DFT results

crystal & symmetry & system & theory & remark & substitution energy [eV] \\
\hline
PtSeTe & C2/m & Ga-on-Pt substitution (next to 6 Se), 1-in-12 replacement & rVV10 & - & -0.33 \\
TaPd6Bi & P4/mmm & Cd-on-Pd substitution (next to 8 Pd and 4 Ta), 1-in-24 replacement & optPBE-vdW & doubtful: it includes the strain energy of another functional's geometry & 1.23 \\
ScSbSe2Te & P1 & As-on-Te substitution (next to 2 Sb and 1 Sc), 1-in-6 replacement & PET-OMat-S+D3(BJ) (machine-learned potential) & - & 0.77 \\
WMo2Se2Te4 & P-6m2 & V substituting for W, 1 in 4 & hybrid DFT (HSE06) & doubtful: it includes the strain energy of another functional's geometry & -0.41 \\